Computed values

hexagonal Y3Mg3PtAl2 in P-62m by r²SCAN → mean Bader basin volume (Y) 18.2 Å³, mean Bader basin volume (Mg) 7.9 Å³, mean Bader basin volume (Pt) 46.0 Å³, mean Bader basin volume (Al) 41.0 Å³